CuLi5O4 (P-1)
functional: r²SCAN+D3(BJ)
formation energy: -1.73 eV/atom

ordered Hf0.6Ti0.4N (I4/mmm)
functional: r²SCAN
formation energy: -1.89 eV/atom

ZrTi5N (Cm)
functional: PET-OMat-S (machine-learned potential)
formation energy: -0.54 eV/atom

Ba3CaO4 (Pm-3m)
functional: r²SCAN
formation energy: -2.74 eV/atom

Cd3Pb4SSe4Te2 (Cm)
functional: SevenNet-l3i5 (machine-learned potential)
formation energy: -0.47 eV/atom

InSbTe2 (R-3m)
functional: r²SCAN
formation energy: -0.20 eV/atom

BrCs4FH2 (Pmmm)
functional: LDA
formation energy: -1.33 eV/atom

Sc4BiTe3 (Pmmm)
functional: PBEsol
formation energy: -1.06 eV/atom

Ti3In2Se6 (C2/m)
functional: HSE06
remark: doubtful: it includes the strain energy of another functional's geometry
formation energy: -1.01 eV/atom

TaIr (I41/amd)
functional: r²SCAN
formation energy: -0.57 eV/atom

AlRbSe2 (C2/c)
functional: TPSS
formation energy: -1.22 eV/atom

HgLi2Se4Si (I-42m)
functional: HSE06
formation energy: -0.84 eV/atom

CuCdGaS3 (Cm)
functional: r²SCAN
formation energy: -0.72 eV/atom

Cu2HgSeSiTe3 (Cm)
functional: PET-OMat-S (machine-learned potential)
formation energy: -0.15 eV/atom

In6MgSn2 (P-3m1)
functional: HSE06
remark: doubtful: it includes the strain energy of another functional's geometry
formation energy: 0.03 eV/atom

Cd2PbSSe3Zn (Pm)
functional: HSE06
formation energy: -0.65 eV/atom

AuInBi (P63mc)
functional: SevenNet-0 (machine-learned potential)
remark: doubtful: it relaxed to a cell whose proportions differ from the given one's by over 8%
formation energy: -0.09 eV/atom

IrPt3B8 (Fmm2)
functional: PET-OMAD-S (machine-learned potential)
formation energy: 0.09 eV/atom

Al2CaTe4 (P4/nbm)
functional: r²SCAN
formation energy: -0.93 eV/atom

Ta3V3FeIr (R3)
functional: PBEsol
formation energy: -0.29 eV/atom

Mg2Hf2Zn3Cd (Fmmm)
functional: PET-OMat-S (machine-learned potential)
formation energy: -0.11 eV/atom

O10SnTi2Zn2Zr (Cm)
functional: r²SCAN
formation energy: -2.63 eV/atom

AlCr3MnSe8Zn (R3m)
functional: r²SCAN
formation energy: -0.90 eV/atom

CoNbSi (P-62m)
functional: rSCAN
remark: doubtful: it includes the strain energy of another functional's geometry
formation energy: -0.57 eV/atom

Al3As3InSb (Cm)
functional: vdW-DF-cx
remark: doubtful: it includes the strain energy of another functional's geometry
formation energy: -0.29 eV/atom

AuCa2Mg (P4/mmm)
functional: PET-OMAD-S (machine-learned potential)
formation energy: -0.43 eV/atom

Al2CaMgPt2 (P-3m1)
functional: MACE-MPA-0 (machine-learned potential)
formation energy: -0.89 eV/atom

Ag2Cl6Rh (R-3), nanosheet, number of layers: 1
functional: r²SCAN+D3(BJ)
formation energy: -0.66 eV/atom

Al2Ni5Pd6Pt3 (C2)
functional: r²SCAN
formation energy: -0.30 eV/atom

Cd2Hg3S5TeZn (P1)
functional: LDA
remark: doubtful: it includes the strain energy of another functional's geometry
formation energy: -0.43 eV/atom

In5Ga3TeSe7 (Pm)
functional: LDA
remark: doubtful: it includes the strain energy of another functional's geometry
formation energy: -0.47 eV/atom

GdPd2Si3 (P6/mmm)
functional: SOGGA
formation energy: -0.76 eV/atom